With r²SCAN-D4//ωB97X-D3(BJ), we obtain for the gas-phase EI fragmentation C2N2 + e⁻ → [NCC]⁺ + N + 2e⁻ (parent molecule: cyanogen) a 0 K thermochemical threshold energy of 19.60 eV.
Calculations on gaseous ZnEt2(NMe3)⁺ (doublet, cation of: diethyl(trimethylamine)zinc) with ωB97X-D3(BJ) yield a zero-point energy of 6.860 eV.
With RPBE//rev-vdW-DF2, we obtain for the reaction COH* → OH* + C* on Si/Ti-terminated Ti5Si3(0001) (remark: the program warned about an electronic state; its magnetic state may differ from rev-vdW-DF2's) an energy barrier for the surface reaction from the adsorbed initial state of 0.48 eV.
With detailed balance with unit sticking on rev-vdW-DF2, we obtain for CH2CO(ads) on CoSi2(111) with Si termination (remark: this method missed its lab check on binding energies) a common logarithm of the desorption rate coefficient k_des in s⁻¹ at 200 °C of 0.8, a common logarithm of the desorption rate coefficient k_des in s⁻¹ at 300 °C of 3.8 and a common logarithm of the desorption rate coefficient k_des in s⁻¹ at 400 °C of 5.9.
Calculations on orthorhombic Y3Ge5 (r²SCAN geometry, a < c < b setting) with GGA-PBEsol yield an average carrier speed at the Fermi level of 4.19 ×10⁵ m/s.
Calculations on the reaction AlEt3 → AlC4H9* + C2H5* + H* (in which further bonds part too; AlEt3 = triethylaluminium) on bare Ru(0001) (1.01 nm² cell) with optB88-vdW//r²SCAN+rVV10 (remark: not checked against measurements) yield a ΔE, separated reactants → adsorbed products of -2.82 eV.
With r²SCAN on r²SCAN+rVV10 geometries, we obtain for a C atom (bonded to 3 H and C) of intact adsorbed BuOH on Mo(110)-(2×1) with 0.5 ML of O in threefold hollow sites (θ = 0.89 nm⁻²) (remark: the hole is probably overscreened in this small cell) a Bader charge on C in the core-hole state, including the charge of the hole of -1.12 e and a change in adsorbate Bader electron population from the ground state to the core-hole state (overestimates electron transfer) of 0.21.
Calculations on an O atom (of a hydroxyl; neighbours Zn at 2.07 Å (which has 5 O), In at 2.23 Å (6 O), In at 2.30 Å (6 O); H at 0.986 Å; 0.99 Å from the defect) at interstitial H (charge +1; as a hydroxyl; nearest metals In at 2.3 Å, Zn at 2.5 Å, In at 2.6 Å, Zn at 3.0 Å and In at 3.1 Å) in amorphous InGaZnO_x (In/Ga/Zn molar ratio 2/1/3) with HSE06 on r²SCAN geometries (remark: such values missed their lab check; a learned potential made the glass) yield a NQCC C_Q for ¹⁷O of -4.66 MHz and an electric field gradient asymmetry parameter of 0.40.
With PBEsol ΔSCF on HSE06+D3(BJ) geometries, we obtain for a Hf atom (bonded to 5 O at 2.00 to 2.08 Å and 1 Se at 3.15 Å; 1.6 Å into the amorphous HfO2 from the interface) in a stack of a-HfO2/1L-WSe2 heterostructure (remark: atoms' shifts narrowly missed their lab check; one small model of the interface; the frozen core made Hf's shifts 21% too large in test molecules) a ΔEB(Hf 4f) referenced to the average line position inside the a-HfO2 layer of -0.17 eV, an initial-state component of the hafnium 4f chemical shift from the mean peak position inside the amorphous HfO2 of -0.08 eV and a final-state (relaxation) component of the Hf 4f chemical shift referenced to the mean peak position inside the amorphous HfO2 of -0.09 eV.
Calculations on Al0.67Sc0.33N in the zinc blende structure with beryllium occupying 12.5% of the cation sites and compensating vacancies at 4.17% of the nitrogen sites (fully relaxed, single Al26Sc16Be6N46 SQS) with r²SCAN (remark: not checked against measurements) yield an energy above the wurtzite phase of 97.1 meV per formula unit.
Calculations on Mo on Ga's site in wurtzite GaN [P63mc] (net spin 0 μB at charge +3 and 1 μB at charge +2) with r²SCAN (remark: from an extrapolated curve; such barriers missed their lab check, and real ones can be far lower) yield an electron capture barrier Eb (classical, CCD, initial charge state q = +3) of 0.82 eV.
With DD-PBE0, we obtain for a +2 charged peroxide defect (self-trapped holes) in amorphous indium gallium zinc oxide (In:Ga:Zn = 3:1:1) (remark: a learned potential made the glass; not checked against measurements, and a related check on crystals missed) a standard deviation of the (+2/0) charge transition level across sites at the top of the valence band of 0.16 eV and an inter-site SD of the +2/0 charge transition level (CTL) with respect to E_VBM, for sites at the top of the VB of 0.12 eV.
Calculations on the metal with the most spin at an O vacancy (charge +1) in low-density a-InGaZnO4 (ρ = 5.24 g/cm³) with HSE06 on r²SCAN geometries (remark: not checked against measurements; a learned potential made the glass; this method's Ga and In couplings were 30 to 70% too small in two measured radicals; the isotropic part lacks core polarization; such forms are almost never the stable ones; some sites may ionize in a larger cell) yield an isotropic ¹¹⁵In hyperfine coupling (mean over 12 sites where that is In) of 3836 MHz, a ¹¹⁵In isotropic hyperfine parameter a_iso (lower end of the range over 12 sites where that metal is In) of 2002 MHz, a Fermi-contact term of the ¹¹⁵In hyperfine interaction (highest value among 12 sites where that atom is In) of 5935 MHz and a scatter (1σ) of the isotropic ¹¹⁵In hyperfine coupling (over 12 sites where that is In) of 1298 MHz.
With HSE06-D3(BJ)//r²SCAN+rVV10, we obtain for the reaction C3H9Si* + H2O → C3H10OSi + H* at a full inhibitor layer of (dimethylamino)trimethylsilane (bound by SiMe3(NMe2) + H* → SiC3H9* + C2H7N; 3.0 per nm²) on hydroxylated monoclinic ZrO2(-111), with 4.5 bridging OH per nm² (1.33 nm² cell) (remark: r2SCAN+rVV10 missed its lab check on layers' densities and losses) a ΔE, separated reactants → adsorbed products of -0.13 eV, an E(separated products) − E(separated reactants) of 0.90 eV and an E_des of the gaseous product of 1.03 eV.
With r²SCAN+rVV10, we obtain for isobutane adsorbed on α-cristobalite SiO2(101) with 4.9 single silanols per nm² (coverage 0.61 per nm², intact) a q_ads (Bader, net) of 0.01 e and a vacuum level shift upon adsorption of -0.02 eV.
Calculations on Be/O co-substituted wurtzite Al0.75Sc0.25N (8.33% of cation sites Be, 8.33% of anion sites O) (fully relaxed, single Al32Sc12Be4N44O4 SQS) with HSE (remark: this method missed its lab check) yield a calculated band-gap energy (counting any defect levels) of 4.79 eV.
With rev-vdW-DF2, we obtain for the elementary step CHC(CH)OH* + * → CHCOH* + CH* on Ni(111) (remark: not checked against measurements) a reaction energy for separately adsorbed reactants and products of -0.18 eV.
With PBE0-D3(BJ)/SMD//B3LYP-D4, we obtain for the aqueous cleavage of the Si-O bond of Si(CH(CH3)2)(OH)2-OSiH3 (a cluster model of a low-k film or a silane's monolayer) by water (associative pathway in pure water, 3 extra explicit H2O) (remark: this method missed its lab check) a G(reactant complex) − G(separated reactants) at 25 °C of 7.6 kJ mol⁻¹, a Gibbs energy of the addition intermediate at 25 °C measured from the isolated reactants of 107.2 kJ mol⁻¹ and a Gibbs free energy change from the separated reactants to the product complex at 25 °C of 25.5 kJ mol⁻¹.
Calculations on ordinary Si–Si bond in the vicinity of the Si(001)/SiO2 interface (0.2 Å into the amorphous SiO2 from interface 2, total charge 0, reaction: Si-Si + HCl → Si-Cl + H-Si) with r²SCAN (remark: one path at one site in one model; an end point may not be fully relaxed; more than one step, with one saddle converged; not checked against measurements) yield an energy of the transition state with respect to the neutral site plus free HCl of 2.82 eV.
With PBEsol on HSE06 geometries, we obtain for a defect pair of a substitutional Pt impurity and a substitutional Al impurity in diamond cubic Si (charge 0, spin 1/2, about C1 symmetry, nucleus: Pt with 3 Si at 2.34 to 2.35 Å and 1 Al at 2.44 Å, part of the defect, 2.35 Å from the atom with the most spin) a net spin within the atom's Voronoi cell of 0.152 electrons.
Calculations on (110)-oriented γ-TiAl with Al(CH3CH(CH2)CH3)2Cl adsorbed on its Al-terminated surface with optB88-vdW//rev-vdW-DF2 (remark: the same calculation in rev-vdW-DF2 missed its lab check; some starts fell apart, so it may be short-lived) yield a chemisorption or physisorption energy (negative if bound) of -1.57 eV and a formation energy (reference phases: Al(s), CH4(g), HCl(g), H2(g)) of 2.20 eV.
With unimolecular rate theory on ωB97M-V//PBE0-D3(BJ), we obtain for gaseous Al(EtCp) (10 Pa in 100 Pa of N2) (remark: this method missed its lab check on main-group rates) a lg(k_upper / s⁻¹) at 100 °C, one-step unimolecular decomposition, sum over channels of -23.2, a lg(k_upper / s⁻¹) at 200 °C, one-step unimolecular decomposition, sum over channels of -14.4, a lg(k_upper / s⁻¹) at 300 °C, one-step unimolecular decomposition, sum over channels of -8.8, a lg(k_upper / s⁻¹) at 400 °C, one-step unimolecular decomposition, sum over channels of -4.8 and a temperature for an upper-limit total one-step unimolecular decomposition rate of 0.01 s⁻¹ of 505 °C.
Calculations on an Y vacancy in cubic Y2O3 (charge state 0, total spin 1/2, Y site with CN = 6 (avg. Y–O 2.28 Å), point group ≈ C2) with DD-PBE0 on HSE06 geometries yield a net unpaired spin on all oxygen atoms combined of 1.00 electrons and a net unpaired spin on all yttrium atoms combined of 0.00 electrons.
With r²SCAN+rVV10, we obtain for Y/Ta co-substituted Pca2₁ HfO2 (Y on 6.25% of cation sites, Ta on 6.25% of cation sites) ((001) epitaxial film, 0% biaxial strain, alloy modeled by one Hf28Y2Ta2O64 SQS) an effective coordination number (ECN) of O of 3.4 and a mean bond length at O sites of 2.129 Å.
Calculations on the gas-phase dissociative ionization e⁻ + SnMe3(O2CH) → SnMe3 + O2CH⁺ (rearranged) + 2 e⁻ with PBE0-D3(BJ)//ωB97X-D3(BJ) (remark: not checked against measurements) yield a 0 K thermochemical threshold energy of 11.72 eV.
Calculations on the reaction SiBr3I* → SiBr3* + I* on Si-terminated C54-TiSi2(111) with RPBE//rev-vdW-DF2 (remark: not checked against measurements) yield a reaction energy for separately adsorbed reactants and products of -0.89 eV.
Calculations on a C atom (bonded to 2 H and 2 C) of intact adsorbed EtCOOH on clean (100)-oriented TiN surface (θ = 0.86 nm⁻²) with r²SCAN ΔSCF on r²SCAN+rVV10 geometries (remark: not checked against measurements; at best metastable, as a reacted form is lower) yield an initial-state part of the C 1s shift (relative to C bonded to 2 H and 2 C in gaseous EtCOOH, after adding the adsorbate-free surface's work function) of 0.23 eV.
Calculations on a Ga atom (bonded to 4 O; 3.18 Å from the defect) at interstitial H (charge -1; as H on metal; nearest metals Zn at 1.7 Å, In at 1.9 Å, Zn at 2.8 Å, Zn at 2.9 Å and Zn at 3.2 Å) in amorphous In-Ga-Zn oxide (In:Ga:Zn = 1:3:6) with HSE06 on r²SCAN geometries (remark: such values missed their lab check; a learned potential made the glass; usually not the lowest form at this charge) yield a C_Q(⁷¹Ga) of -9.3 MHz.
Calculations on gaseous La(NH2) (name: amidolanthanum) with ωB97M-V//ωB97X-D3(BJ) yield a La 5d contribution to the orbital occupied by the extra electron at the optimized anion geometry of 93 %, a fraction of the relaxed anion's excess-electron orbital outside the occupied free-atom shells of 6 % and a r.m.s. radius of the attached electron's orbital in the geometry-optimised anion of 2.0 Å.
Calculations on wurtzite GaN with Dy on 16.7% of the cation sites (stress-free, one quasi-random Ga40Dy8N48 cell) with HSE06 on r²SCAN+rVV10 geometries (remark: this method missed its lab check; 4f levels left out) yield a calculated band-gap energy (counting any defect levels) of 3.16 eV.
With DD-RSH-CAM, we obtain for Au on Sn's site in rutile SnO2 [P42/mnm] (remark: a lower state may be missing) a zero-phonon energy for hole capture at a centre of charge 0 of 2.57 eV, a relaxation energy for hole capture in charge state 0 of 1.24 eV, an average phonon energy for hole capture in charge state 0 of 61 meV, a lower bound on the electron–phonon coupling strength (Huang–Rhys S) for hole capture at defect charge 0 of 20.1, a classical barrier for nonradiative hole capture in charge state 0 of 0.36 eV and an emission peak energy for radiative hole capture in charge state 0 of 1.34 eV.
Calculations on the reaction Si-H + CH3OH → Si-OCH3 + H2 of one molecule with one Si-H bond in hydrogenated amorphous silicon nitride (SiN:H) with 20% H (modelled as Si44N62H26) (mean over 3 typical bonds) with PBE0-D3(BJ) on r²SCAN+rVV10 geometries (remark: barely checked against measurements; the glass is a bond-switching model; probably about 0.2 eV too low, to judge by coupled cluster on molecules) yield a ΔE‡ (relative to the separated gas molecule and glass) of 1.93 eV and a barrier to reaction from the molecule's energetically most favourable state beside the bond of 2.16 eV.